First-principles data

| Compound | Case | Theory | Remark | Result |
|---|---|---|---|---|
| Si(110) slab with H atoms on the remaining surface sites | band of the bend of SiH bonded to Ge and two Si (mixed with the bend of SiH bonded to three Si; 2 modes per cell) beside the reacting site before the step SiH2Cl2(g) → SiH2Cl* + Cl* (at two bonded surface atoms (bare Si and bare Ge)), cell covering 1.3 square nanometres | GGA-PBEsol | not checked against measurements | IR intensity per cell with the field normal to the surface 0.2 km/mol |
| α-cristobalite SiO2(101) with 4.9 single silanols per nm² | band of the O-H stretch of weakly hydrogen-bonded OH bonded to Si (the higher in wavenumber of 2 such; one mode per cell) at the reacting site before the step O-HfI3* + NH3 → O-HfI2(NH2)* + HI (earlier: HfI4 binds at O-H and loses I as HI), 1.6 nm² cell | r²SCAN+rVV10 | not checked against measurements | IR intensity per cell with the field normal to the surface 2.4 km/mol |
| amorphous InGaZnO4 with 6.9 OH per nm² | band of the bend of OH bonded to Al and In (mixed with the bend of OH bonded to Ga and In; the higher in wavenumber of 2 such; one mode per cell) at the reacting site after the step O-H* + O-AlCl2* → (O)2AlCl* + HCl (earlier: AlCl3 monomer binds at O-H and loses Cl as HCl), 1.2 nm² cell | GGA-PBEsol | not checked against measurements; one small patch, and a learned potential made the glass; other bonds also changed, which the equation doesn't show; the product may have lower forms; rough, from few k-points | sum of the two in-plane components of the infrared intensity per cell 300 km/mol |
| β-Si3N4(0001) with 6.0 NH2 and 6.0 NH per nm² | band of the C-C stretch of CH2 bonded to C and Ru (mixed with the umbrella of CH3 bonded to C; scissor of CH2 bonded to C and Ru; the higher in wavenumber of 2 such; one mode per cell) at the reacting site after the step Ru(dmbd)(CO)3 → Ru(dmbd)(CO)2* + CO (dmbd = 2,3-dimethylbutadiene), 1.5 nm² cell | rev-vdW-DF2 | not checked against measurements; the product may have lower forms | IR intensity per cell with the field normal to the surface 0.1 km/mol |
| bare monoclinic HfO$_2$ ($\bar{1}$11) slab | band of the symmetric C-H stretch of CH3 bonded to Si (the higher in wavenumber of 2 such; 2 modes per cell) at the reacting site after the step SiMe3Cl → SiMe3* + Cl*, cell covering 1.3 square nanometres | rev-vdW-DF2 | not checked against measurements; the product may have lower forms | IR intensity per cell with the field normal to the surface 2.0 km/mol |